Computed values

At the rev-vdW-DF2 level, ordered Hg0.2Mg0.8S (I-4m2, #119) shows an average electron effective mass of 0.23 m_0.
At the GAM level, AgInSe2O8 (C2/m, #12) shows an atomic volume of 16 Å^3/atom.
According to PBEsol, Zr2CO (R-3m, #166) (-1% uniaxial strain parallel to [0001]) has an atomic volume of 12 Å^3/atom.
According to MACE-MPA-0 (machine-learned potential), ordered Mg0.75Zn0.25S (R3m, #160) has an atomic volume of 22 Å^3/atom.
At the PBEsol level, TiAgAl3 (P3m1) shows an incompressibility of 95 GPa.
At the PBEsol level, Y2S3 (yttrium sulfide) (Fddd, #70) shows a low-frequency dielectric constant of 16.
At the r2SCAN level, MgCaO2 (Pmmn, #59) shows an incompressibility of 136 GPa.
According to LDA, CsCl-type MnPd (remark: not the ground state; doubtful) has a ⟨v_F⟩ of 4.297 10⁵ m/s.
According to AM05, NiPd3In2 (P-3m1) has an atomic volume of 16 Å^3/atom.
At the r2SCAN level, Rb2Ga2SiGe (P-6m2, #187) (under biaxial strain of +2% in the (0001) plane) shows a strain energy of 8.891 meV/atom and an average in-plane normal stress (+ tensile, − compressive) of 2.297 GPa.
According to PET-OMat-S (machine-learned potential), NaInS2 (R3m, #160) has an arithmetic mean of the Voigt and Reuss shear moduli of 19.29 GPa, an E_VRH of 50.77 GPa, an elastic tensor component C11 of 92.18 GPa, an elastic tensor component C12 of 36.42 GPa, an elastic tensor component C13 of 17.86 GPa and an elastic tensor component C33 of 88.00 GPa.
At the r2SCAN level, AuCuAl (P3m1, #156) shows an atomic volume of 15 Å^3/atom.